tetragonal AlSbO4 in I41md, partner: Ag(001) by r2SCAN -> r²SCAN adhesion energy per unit area on silver (001) 0.81 J/m2
Ga0.375Al0.625N–Ga0.25Al0.75N heterointerface, coherently strained to (0001)-oriented Ga0.375Al0.625N by HSE06 + spin-orbit coupling -> Ec(second layer) - Ec(first layer) 0.188 eV, calculated Eg(first layer) 4.61 eV, calculated Eg(second layer) 4.86 eV
Cmcm Pd3Te2(010) on Pm-3m SrTiO3(100) by r²SCAN+rVV10 with HSE06 band edges (remark: this method failed a lab check: a barrier's change between two metals on one substrate) -> n-type barrier height 1.19 eV, p-type barrier height 2.14 eV
Fm-3m SrCl2 (110) on P61 In2Se3 (10-10) by r²SCAN+rVV10 with HSE06 band edges -> Ev(film) - Ev(substrate) -1.85 eV, Ec(film) - Ec(substrate) 2.93 eV